Simulation summary

crystal & symmetry & method & result & lab value \\
\hline
RbCl$_2$F & P4/mmm, No. 123 & r²SCAN+rVV10 & crystallographic density D$_x$ 2.79 g/cc; energy above the convex hull of competing phases 0 meV per atom; crystal binding energy relative to isolated atoms 2.68 eV atom⁻¹ & - \\
AgBiSCl2 & Cmcm & r²SCAN+D4 & crystallographic density D$_x$ 5.84 g/cc; energy above the convex hull of competing phases -24 meV per atom & - \\
SeBr$_2$ & Fdd2, No. 43 & r²SCAN+rVV10 & crystallographic density D$_x$ 4.23 g/cc; energy above the convex hull of competing phases 95 meV per atom; crystal binding energy relative to isolated atoms 1.92 eV atom⁻¹ & - \\
Ga$_2$SnSiS$_6$ & P1, No. 1 & DFT (PBEsol) & crystallographic density D$_x$ 3.52 g/cc & - \\
RuPtIn$_2$Sn$_2$ & R$\bar{3}$m, No. 166 & r2SCAN meta-GGA & crystallographic density D$_x$ 9.80 g/cc; energy above the convex hull of competing phases 73 meV per atom; crystal binding energy relative to isolated atoms 4.19 eV atom⁻¹; electronic density of states at the Fermi level N(E$_F$) 0.58 per eV per atom & - \\
GaBr$_3$Cl$_6$ & R$\bar{3}$, No. 148 & rev-vdW-DF2 & crystallographic density D$_x$ 3.21 g/cc; energy above the convex hull of competing phases 49 meV per atom & - \\
wurtzstannite copper zinc germanium sulfide & - & r²SCAN+rVV10 & crystallographic density D$_x$ 4.46 g/cc; energy above the convex hull of competing phases 6 meV per atom; crystal binding energy relative to isolated atoms 3.85 eV atom⁻¹ & density = 4.346 g/cm³ (wurtz-stannite, 300 K, X-ray) \\
NaAsF$_6$ & R3, No. 146 & r2SCAN meta-GGA & crystallographic density D$_x$ 2.89 g/cc; energy above the convex hull of competing phases 42 meV per atom & - \\
ZrGa$_2$ & Imma, No. 74 & r2SCAN meta-GGA & crystallographic density D$_x$ 7.33 g/cc; electronic density of states at the Fermi level N(E$_F$) 0.142 per eV per atom & - \\
Rh$_3$PtPbSb$_3$ & P3m1, No. 156 & r2SCAN meta-GGA & crystallographic density D$_x$ 11.24 g/cc; energy above the convex hull of competing phases 39 meV per atom; crystal binding energy relative to isolated atoms 4.49 eV atom⁻¹; electronic density of states at the Fermi level N(E$_F$) 0.49 per eV per atom & - \\
ScPdGe & Pnma, No. 62 & r2SCAN meta-GGA & crystallographic density D$_x$ 7.19 g/cc; energy above the convex hull of competing phases 15 meV per atom; crystal binding energy relative to isolated atoms 4.96 eV atom⁻¹; electronic density of states at the Fermi level N(E$_F$) 0.54 per eV per atom & - \\
Na$_2$Ba$_2$UO$_2$S$_4$ & P$\bar{1}$, No. 2 & r²SCAN+rVV10 & crystallographic density D$_x$ 4.73 g/cc; energy above the convex hull of competing phases -40 meV per atom; crystal binding energy relative to isolated atoms 5.13 eV atom⁻¹ & - \\